Simulation summary

CaAgCdO3 (P-1) by HSE06 => calculated Eg 0.69 eV
Sb12SiO20 (I23) by r2SCANh => calculated Eg 3.38 eV
CaY4ReIr2AlH24 (R3m) by HSE06 => calculated Eg 2.28 eV
PdPt2S3 (P4_2/mmc) by HSE06 => calculated Eg 1.32 eV
KTb2AgSe4 (Cmcm) by r2SCAN+rVV10 (remark: 4f levels left out) => calculated Eg 1.42 eV
Be3PdTe4 (P-4m2) by HSE06 => calculated Eg 1.06 eV
Cs2PbCl2F2 (I4/mmm) by DD-r2SCANH with spin-orbit coupling => calculated Eg 5.15 eV
Sc3ZrH4S2 (P3m1) by PBEsol => calculated Eg 0.00 eV
Hg3V2O6 (P-1) by an optimally tuned hybrid with spin-orbit coupling => calculated Eg 2.34 eV
SmBi3O6 (R3) by HSE06 (remark: 4f levels left out) => calculated Eg 3.34 eV
Ta2Fe4GaAl (P4/mmm) by HSE06 => calculated Eg 1.68 eV
Ga2Al3Sb3Te3 (P1) by HSE06 => calculated Eg 1.33 eV
NaScTi15O32 (Pmm2) by B3LYP => calculated Eg 4.81 eV
Li2InGeO3N (Pmn2_1) by HSE06 => calculated Eg 2.77 eV
KNbS2 (R3m) by DD-r2SCANH with spin-orbit coupling => calculated Eg 1.25 eV
GeTa2O6 (C2/c) by HSE06 => calculated Eg 3.36 eV
Zn(OH)2·H2O (P31c) by DD-r2SCANH with spin-orbit coupling => calculated Eg 8.10 eV
Li6Mg2CdSi3Te12 (I-4) by HSE06 => calculated Eg 2.52 eV
CaIn4Pb4 (I4/mmm) by r²SCAN => calculated Eg 0.00 eV
Ge7Se (P2/m) by HSE06 => calculated Eg 0.41 eV
K5Cu2Cd4W4Te8Cl15 (R3) by HSE06 => calculated Eg 1.23 eV
Sn (I-43m) by HSE06 => calculated Eg 1.09 eV; vs lab value: Sn (α, Fd-3m): band gap = 0.0 eV (0 K)
Ca2LaTaO6 (P2_1) by HSE06 => calculated Eg 5.93 eV
IrPSe (Pca2_1) by HSE06 => calculated Eg 2.10 eV
chalcopyrite MgGeSb2 by DD-RSH-CAM with spin-orbit coupling => calculated Eg 0.90 eV
BaCu6O4 (P21/c) by r2SCANh => calculated Eg 2.25 eV
Be2Nb2O7 (P-1) by HSE06 => calculated Eg 4.15 eV
YAgO2 (R-3m) by r²SCAN => calculated Eg 2.86 eV
Mg7Cd3Se2S8 (P3m1) by r²SCAN => calculated Eg 1.64 eV
Cu3PSe3S (Cm) by HSE06 => calculated Eg 1.48 eV
YBi15O24 (Pm) by DD-r2SCANH with spin-orbit coupling => calculated Eg 2.95 eV
RaSnSeS2 (Pnma) by HSE06+D3 => calculated Eg 1.54 eV